Simulation summary

When the orthorhombic Ag₂GeSTe₂(100) surface (space group Cmc2₁) (19.5 Å thick) is calculated with PET-OMat-S (machine-learned potential), the surface energy is 0.1 J/m2.

When TaCrMo4 (space group P2/m) is calculated with DFT-LDA, the density of states within about 0.4 eV of the Fermi level is 0.611 states/eV per atom.